orthorhombic CdGe2Te3 (space group Immm) by r2SCAN+rVV10 -> bulk modulus 55 GPa
monoclinic LaMoBO6 (space group P21/c) by DFT-r2SCAN -> bulk modulus 102 GPa
Ti2In2N (space group R-3m) by DFT-PBEsol -> bulk modulus 115 GPa
hexagonal zinc titanium oxide Zn2Ti3O8 (space group P63mc) by DFT-r2SCAN -> bulk modulus 164 GPa
monoclinic sodium nickel oxide Na2Ni3O5 (space group C2/m) by r2SCAN+U+rVV10 -> bulk modulus 142 GPa
cubic NaSrHfSbO6 (space group F-43m) by DFT-r2SCAN -> bulk modulus 179 GPa
monoclinic niobium bromide NbBr2 (space group C2/m) by r2SCAN+rVV10 -> bulk modulus 20 GPa
monoclinic Y2MgBe2Si2O10 (space group P21/c) by DFT-r2SCAN -> bulk modulus 161 GPa
triclinic cesium potassium cadmium oxide Cs2K2Cd3O5 (space group P-1) by DFT-r2SCAN -> bulk modulus 44 GPa
monoclinic hafnium sulfide Hf2S3 (space group C2/m) by r2SCAN+rVV10 -> bulk modulus 95 GPa
rhombohedral niobium vanadium carbide NbVC2 (space group R-3m) by DFT-r2SCAN -> bulk modulus 288 GPa
triclinic BGGSe (space group P1) by r2SCAN+rVV10 -> bulk modulus 34 GPa
Y16CuW7O48 (space group P1) by DFT-r2SCAN -> bulk modulus 146 GPa
monoclinic HgC4N2H4Br2 (space group C2/m) by r2SCAN+D4 -> bulk modulus 17 GPa
cubic triplatinum tetroxide (space group Pm-3n) by DFT-r2SCAN -> bulk modulus 240 GPa
Li4CrTiO6 (space group C2) by r2SCAN+U -> bulk modulus 116 GPa
rhombohedral Zr5CN4 (space group R-3m) by DFT-r2SCAN -> bulk modulus 255 GPa
tetragonal calcium ruthenium phosphide CaRu2P2 (space group I4/mmm) by DFT-r2SCAN -> bulk modulus 104 GPa
monoclinic RbTa(PO4)2 (space group C2/m) by DFT-r2SCAN -> bulk modulus 33 GPa
monoclinic Sn8Po(CN)(SCN)7F8 (space group Cm) by r2SCAN+rVV10 -> bulk modulus 16 GPa
orthorhombic V3CAs (space group Cmcm) by r2SCAN+rVV10 -> bulk modulus 207 GPa
tetragonal Sr2Zn3As2O2 (space group I4/mmm) by DFT-r2SCAN -> bulk modulus 75 GPa
monoclinic Rb2(SeH)I (space group P21/m) by r2SCAN+rVV10 -> bulk modulus 12 GPa
MoPt2-type VNi2 by DFT-r2SCAN -> bulk modulus 235 GPa